Calculated properties

With LDA, we obtain for the (100) CaZrAl2Pb2 surface (No. 107) (t_film = 4.3 Å) a mean NN distance of 2.884 Å, a vertical distance between the film's topmost and bottommost nuclei of 3.719 Å and a minimum distance between any two atoms of 2.784 Å. With PBEsol, we obtain for the (101) surface of MgTaNbO6 (P-421m) (8.4 Å film) a mean NN distance of 1.898 Å, a vertical distance between the film's topmost and bottommost nuclei of 7.571 Å and a minimum distance between any two atoms of 1.794 Å. Calculations on the (101) RuNi surface (No. 123) (t_film = 4.2 Å) with PBE yield a mean NN distance of 2.477 Å, a vertical distance between the film's topmost and bottommost nuclei of 2.092 Å and a minimum distance between any two atoms of 2.418 Å. With PBEsol, we obtain for the (11-20) surface of Ba2SrSi6 (P-3m1) (4.0 Å film) a mean NN distance of 2.677 Å, a vertical distance between the film's topmost and bottommost nuclei of 2.387 Å and a minimum distance between any two atoms of 2.281 Å. Calculations on the (110) ordered Sc0.5Al0.5N surface (No. 123) (t_film = 4.3 Å) with PBEsol yield a mean NN distance of 2.039 Å, a vertical distance between the film's topmost and bottommost nuclei of 2.258 Å and a minimum distance between any two atoms of 1.931 Å. With PBE, we obtain for the (110) LaB5P surface (No. 99) (t_film = 11.9 Å) a mean NN distance of 1.892 Å and a minimum distance between any two atoms of 1.635 Å. With PBEsol, we obtain for the (110) FeCoPt2 surface (No. 47) (t_film = 8.7 Å) a mean NN distance of 2.564 Å, a vertical distance between the film's topmost and bottommost nuclei of 6.462 Å and a minimum distance between any two atoms of 2.506 Å. With PBEsol, we obtain for the (110) NaCl-type strontium monoselenide surface (t_film = 15.4 Å) a mean NN distance of 3.044 Å, a vertical distance between the film's topmost and bottommost nuclei of 13.17 Å and a minimum distance between any two atoms of 2.979 Å.